DFT results

Task: estimate the r2SCAN+rVV10 result for ordered Cd₀.₅Zn₀.₅Se [I4̄2d].
Answer: DOS effective mass md* of the conduction band 0.11 m_0, effective density of states for electrons at T = 300 K 9.3e+17 cm⁻³, energy separation to the next conduction band 1.82 eV, hole eff. mass 0.71 m_0, effective hole mass for density of states calculations 1.4 m_0 and valence-band effective DOS at 300 K 4e+19 cm⁻³

Q: What does DFT-r2SCAN give for LaCuGaAl [R3m]?
A: The avg. Bader vol. (La) is 25.1 Å3, the avg. Bader vol. (Cu) is 21.1 Å3, the avg. Bader vol. (Ga) is 22.1 Å3 and the avg. Bader vol. (Al) is 16.3 Å3.

Q: What does DFT-r2SCAN give for ε-VO(PO4) [Cc]?
A: The mh at 8° to [100] is 2.2 m_0, the mh* (∥ b) is 2.7 m_0 and the mh at 8° to the (001) plane normal is 5.5 m_0.

Q: What does DFT-r2SCAN give for YNi2Ge2 [I4/mmm]?
A: The ρλ figure of merit along the worst transport axis is 12.4 ×10⁻¹⁶ Ω m².

Q: What does r2SCAN+rVV10 give for TaNiSe₂ [P2₁/c]?
A: The shortest Ni–Se bond length is 2.37 angstrom and the shortest Ta–Se bond length is 2.58 angstrom.

Q: What does r2SCAN+rVV10 give for YSn₂Bi [P4/mmm]?
A: The Sn–Sn nearest-neighbor distance is 3.24 angstrom and the shortest Y–Bi bond length is 3.24 angstrom.

Task: estimate the DFT-r2SCAN result for Ba2In7Ga [P-4m2].
Answer: In–In nearest-neighbor distance 2.84 angstrom, shortest In–Ga bond length 2.89 angstrom and shortest Ba–In bond length 3.79 angstrom

Task: estimate the DFT-r2SCAN result for Y4MgAu5 [P4/mmm].
Answer: absorption cross section per particle volume (C_abs/V) for a small sphere immersed in water, 400 to 700 nm 32 μm²/μm³ and absorption cross section per particle volume (C_abs/V) for a small sphere immersed in water, 700 to 1350 nm 5.1 μm²/μm³

Q: What does r2SCAN+rVV10 give for Ba₂BiSnTe₅ [Cmc2₁]?
A: The Te 5p partial density of states at the Fermi level per eV per Te atom is 0.20.

Q: What does r2SCAN+rVV10 give for Rb₃Mg₂Br₂Cl₅ [I4/mmm]?
A: The CBM effective mass is 0.42 m_0.

Q: What does DFT-r2SCAN give for La₂Rh₄IrB₄ [Fmmm]?
A: The formation energy is -0.78 eV atom⁻¹.

Task: estimate the DFT-r2SCAN result for Sr2AgIn5 [Cmcm].
Answer: Vzz at the Ag nucleus 10.7 ×10²¹ V/m² and asymmetry parameter of the electric field gradient at Ag 0.10

Q: What does DFT-HSE06 give for CsCr₅S₈ [C2/m]?
A: The computed band gap Eg is 2.07 eV.

Task: estimate the r2SCAN+rVV10 result for PdI₂Br [Pmmn].
Answer: ρλ figure of merit along the worst transport axis 68.6 ×10⁻¹⁶ Ω m²

Task: estimate the r2SCAN+rVV10 result for K₂SnAs₂S₆ [P3̄].
Answer: CBM effective mass 0.53 m_0

Q: What does DFT-r2SCAN give for Ti₆InSn [Pm3̄]?
A: The Fermi-level density of states g(EF) in the presence of SOC is 0.71 per eV per atom.

Task: estimate the DFT-r2SCAN result for CdGaAsS [R3m].
Answer: Vzz at the As nucleus -4.66 ×10²¹ V/m², asymmetry parameter of the electric field gradient at As 0.00, absolute value of the nuclear quadrupole coupling constant of arsenic 35.0 MHz, position of the highest-frequency peak in the arsenic NQR spectrum 17.5 MHz, Vzz at the S nucleus 4.64 ×10²¹ V/m² and asymmetry parameter of the electric field gradient at S 0.00

Q: What does DFT-r2SCAN give for HfZr5N4 [C2/m]?
A: The imaginary part of the interband dielectric function at 3 eV is 11 and the imaginary part of the interband dielectric function at 5 eV is 5.6.

Task: estimate the DFT-r2SCAN result for Na2HgPuO6 [Pnnm].
Answer: Js 0.16 T and spin polarization P at the Fermi energy -100 %

Task: estimate the r2SCAN shifted to the HSE06 gap result for Ba₄La₂Cu₆O₁₃ [Fmmm].
Answer: computed absorption onset relative to the band gap 0.08 eV, direct absorption onset at α = 10 μm⁻¹ 2.87 eV, direct absorption coefficient at 589 nm 0.00 per μm and limiting efficiency of a 0.5-micrometre-thick solar cell based on the direct absorption spectrum 11.8 %

Task: estimate the r2SCAN+U+rVV10 result for ordered Cs₁.₅Rb₀.₅MnBr₄ [P3̄m1].
Answer: DOS effective mass md* of the conduction band 0.45 m_0, effective density of states for electrons at T = 300 K 7.7e+18 cm⁻³, energy of the next same-spin conduction band above the lowest conduction band 0.48 eV, hole eff. mass 6.2 m_0, effective hole mass for density of states calculations 9.6 m_0 and valence-band effective DOS at 300 K 7.5e+20 cm⁻³

Q: What does DFT-r2SCAN give for ZnIn₅S₈ [F4̄3m]?
A: The Zn 3d electron count per atom (filled states) is 10, the centre of gravity of the occupied Zn 3d states with respect to the Fermi energy is -8.50 eV, the In 5s electron count per atom (filled states) is 1.0, the centre of gravity of the occupied In 5s states with respect to the Fermi energy is -7.70 eV, the In 5p electron count per atom (filled states) is 1.5 and the S 3p electron count per atom (filled states) is 4.7.

Q: What does r2SCAN+rVV10 give for Y5Sb4Te [I4/m]?
A: The elastic stiffness constant C11 is 147 GPa, the elastic stiffness constant C12 is 33.8 GPa, the elastic stiffness constant C13 is 18.3 GPa, the elastic stiffness constant C33 is 166 GPa, the elastic stiffness constant C44 is 28.5 GPa and the elastic stiffness constant C66 is 44.2 GPa.

Task: estimate the r2SCAN+rVV10 shifted to the HSE06 gap result for C₈H₆O₅Pb [P2₁/c].
Answer: long-wavelength index of refraction 1.88, high-frequency relative permittivity 3.54, index of refraction at 589 nm 1.94, long-wavelength Δn 0.316, Δn at 589 nm 0.374 and Abbe value 19